Computed values

Calculations on intermetallic Y5Ir3 in P63/mcm, hexagonal (crystal structure from r2SCAN) with r2SCAN (remark: the structure isn't fully relaxed) yield a ⟨v_F⟩ of 2.97 ×10⁵ m/s. With LAK, we obtain for zirconium osmium germanide (ZrOsGe) in P-62m, hexagonal (crystal structure from r2SCAN) a ⟨v_F⟩ of 5.35 ×10⁵ m/s. With PBEsol, we obtain for half-Heusler MgAuSn in F-43m, cubic (crystal structure from r2SCAN) a ⟨v_F⟩ of 10.7 ×10⁵ m/s. With PBEsol, we obtain for palladium boride (Pd3B) in Pnma, orthorhombic (structure optimized with r2SCAN, axes chosen so that b > a > c) a ⟨v_F⟩ of 5.10 ×10⁵ m/s. Calculations on rubidium copper selenide (Rb3Cu8Se6) in C2/m, monoclinic (r2SCAN-relaxed structure, b < c < a) with LAK yield a ⟨v_F⟩ of 2.43 ×10⁵ m/s. With r²SCAN with spin–orbit coupling, we obtain for Chevrel-phase YMo6S8 (crystal structure from r2SCAN) a ⟨v_F⟩ of 2.01 ×10⁵ m/s. Calculations on scandium rhodium germanide (ScRhGe) in Pnma, orthorhombic (geometry optimized at the r²SCAN level, axis convention b < a < c) with r²SCAN with spin–orbit coupling yield a ⟨v_F⟩ of 3.78 ×10⁵ m/s. Calculations on LaAuBi2 in P4/nmm (r2SCAN structure) with HSE06 (remark: without dispersion, so weakly bound layers or chains may lie too far apart) yield a ⟨v_F⟩ of 9.93 ×10⁵ m/s. Calculations on C40 TaSi2 in P6222 (r2SCAN structure) with r²SCAN with spin–orbit coupling yield a ⟨v_F⟩ of 5.30 ×10⁵ m/s. Calculations on B33 TiNi in Cmcm, orthorhombic (r2SCAN-relaxed structure, a < c < b) with HSE06 yield a ⟨v_F⟩ of 4.97 ×10⁵ m/s. With HSE06, we obtain for CsCl-type HfRh (crystal structure from r2SCAN) (remark: the lattice has imaginary phonons at 295 K in one or more functionals) a ⟨v_F⟩ of 7.30 ×10⁵ m/s. Calculations on Cd3In in Pm-3m (r2SCAN structure) with r²SCAN with spin–orbit coupling (remark: the lattice has imaginary phonons at 295 K in one or more functionals) yield a ⟨v_F⟩ of 15.7 ×10⁵ m/s. Calculations on ZrNiAl-type LaPdSn (crystal structure from r2SCAN) with LAK yield a ⟨v_F⟩ of 4.12 ×10⁵ m/s. Calculations on HfCuSi in Pnma (r2SCAN structure, axes b < a < c) with PBEsol yield a ⟨v_F⟩ of 3.85 ×10⁵ m/s. With LAK, we obtain for intermetallic ScPdZn in Cmcm, orthorhombic (r2SCAN-relaxed structure, a < c < b) a ⟨v_F⟩ of 6.06 ×10⁵ m/s. Calculations on intermetallic Sr3In11 in Immm, orthorhombic (structure optimized with r2SCAN, axes chosen so that c > b > a) with r2SCAN yield a ⟨v_F⟩ of 7.98 ×10⁵ m/s.